Relaxed structures from a DFT study of the aqueous cleavage of the Si-O bond of Si(OH)3-OCH3 (a cluster model of deposited SiO2) by H3PO4; 3 further explicit waters

They can include metastable forms and fragments. Learned potentials proposed many of the starting structures.

The reactants' complex (1 C, 15 H, 11 O, 1 P and 1 Si atoms, singlet), relaxed in B3LYP-D4 in a continuum of water:
29
pbc="F F F"
C -2.079 1.337 1.126
O -1.382 0.085 1.227
Si -2.056 -1.401 0.931
O -0.812 -2.448 0.991
O -2.863 -1.39 -0.481
O -3.191 -1.788 2.035
O 1.872 0.915 -1.225
P 1.827 -0.252 -0.18
O 1.095 -1.463 -0.664
O 3.316 -0.573 0.139
O 1.217 0.313 1.159
O 4.866 1.314 0.96
O -0.986 -1.073 -2.414
O -0.404 1.586 -2.213
H -2.859 1.403 1.9
H -1.347 2.141 1.276
H -2.539 1.442 0.131
H -0.036 -2.222 0.418
H -2.294 -1.301 -1.288
H -2.953 -1.791 2.974
H 0.964 1.223 -1.591
H 0.212 0.249 1.222
H 3.908 0.194 0.462
H 4.833 2.086 0.372
H 4.587 1.651 1.828
H -0.975 -1.578 -3.241
H -0.164 -1.317 -1.922
H -0.761 0.68 -2.38
H -0.996 1.979 -1.551

The products' complex (1 C, 15 H, 11 O, 1 P and 1 Si atoms, singlet), relaxed in B3LYP-D4 in a continuum of water:
29
pbc="F F F"
C 2.787 -2.271 -0.299
O 1.425 -1.857 -0.153
Si -0.702 0.204 1.966
O -1.754 -0.051 3.186
O 0.441 -0.924 2.154
O -0.097 1.71 1.97
O -2.175 1.443 -1.412
P -1.422 0.227 -1.022
O 0.111 0.283 -1.375
O -1.968 -1.066 -1.692
O -1.506 -0.043 0.531
O 1.253 2.556 -1.137
O -1.017 3.452 0.112
O -0.805 -3.214 -0.928
H 2.947 -3.12 0.38
H 3.474 -1.455 -0.026
H 2.988 -2.591 -1.333
H -2.366 0.658 3.432
H 0.882 -1.293 1.342
H -0.466 2.402 1.363
H -1.476 4.285 0.294
H 0.577 1.201 -1.304
H -1.535 -1.951 -1.387
H 1.437 2.97 -1.995
H 0.059 -2.86 -0.595
H 0.539 3.098 -0.728
H -1.613 2.908 -0.454
H -1.241 -3.605 -0.155
H 1.225 -1.095 -0.736

An intermediate (1 C, 15 H, 11 O, 1 P and 1 Si atoms, singlet), relaxed in B3LYP-D4 in a continuum of water:
29
pbc="F F F"
C 1.067 -1.781 2.083
O 0.55 -1.025 0.984
Si 1.451 0.017 -0.022
O 2.135 -0.711 -1.386
O 2.895 0.053 0.903
O 1.25 1.685 0.198
O -1.27 -1.997 -0.744
P -0.911 -0.849 -1.787
O 0.05 -1.501 -2.874
O -0.074 0.182 -1.02
O -2.139 -0.319 -2.431
O -1.205 2.455 0.564
O -2.597 2.249 -1.574
O -1.721 0.327 1.91
H 1.884 -2.444 1.759
H 1.432 -1.117 2.88
H 0.246 -2.398 2.475
H 3.066 -0.962 -1.31
H 3.381 -0.777 1.003
H 1.924 2.087 0.767
H -0.669 -1.909 0.043
H 0.989 -1.405 -2.56
H -0.229 2.244 0.365
H -1.734 2.399 -0.323
H -1.514 1.657 1.132
H -2.465 1.337 -1.94
H -2.318 2.854 -2.279
H -2.512 -0.136 1.593
H -0.961 -0.215 1.591

An intermediate (1 C, 15 H, 11 O, 1 P and 1 Si atoms, singlet), relaxed in B3LYP-D4 in a continuum of water:
29
pbc="F F F"
C -2.221 -1.268 -2.53
O -2.397 -0.534 -1.333
Si -1.131 0.096 -0.354
O -0.447 1.085 -1.528
O -0.375 -1.388 -0.065
O -2.245 0.709 0.746
O 2.49 1.208 1.792
P 1.162 0.429 1.845
O 1.472 -1.102 1.674
O 0.627 0.711 3.273
O 0.175 0.839 0.772
O -1.895 0.583 3.413
O 3.879 0.986 -0.269
O 2.149 0.585 -2.265
H -3.209 -1.487 -2.963
H -1.705 -2.23 -2.356
H -1.637 -0.705 -3.283
H -0.948 1.115 -2.356
H -0.834 -2.178 -0.384
H -3.156 0.522 0.473
H 3.086 1.094 0.926
H 0.817 -1.482 1.003
H -0.405 0.627 3.387
H -2.109 0.612 2.442
H -2.215 -0.278 3.726
H 3.251 0.804 -1.027
H 4.461 0.212 -0.216
H 1.22 0.771 -1.982
H 2.141 -0.339 -2.558

An intermediate (1 C, 15 H, 11 O, 1 P and 1 Si atoms, singlet), relaxed in B3LYP-D4 in a continuum of water:
29
pbc="F F F"
C -2.432 -1.894 1.642
O -1.891 -0.954 0.697
Si -0.079 -1.063 -0.049
O 0.408 -1.336 1.51
O -0.641 -2.27 -1.029
O 1.501 -1.086 -0.772
O 0.615 2.435 -1.777
P 0.04 2.027 -0.379
O -1.107 2.888 0.005
O 1.173 2.133 0.699
O -0.363 0.522 -0.509
O -2.992 1.341 1.162
O 1.841 0.507 -2.953
O 3.274 0.702 0.264
H -2.073 -1.668 2.657
H -2.109 -2.901 1.353
H -3.528 -1.836 1.605
H 1.365 -1.449 1.612
H -1.581 -2.49 -0.966
H 1.872 -1.971 -0.906
H 1.143 1.71 -2.275
H -2.358 2.004 0.785
H 2.046 1.631 0.519
H -2.275 -0.03 0.877
H -3.023 1.525 2.114
H 2.79 0.668 -3.07
H 1.774 -0.163 -2.225
H 3.841 1.058 -0.438
H 2.771 -0.041 -0.154
